Simulation summary

## Mg3Y2Sc (110) (P4/mmm), slab thickness = 5.2 Å
mTASK results
density of electronic states g(E) within roughly 0.2 eV on either side of the Fermi level: 0.989 states/eV per atom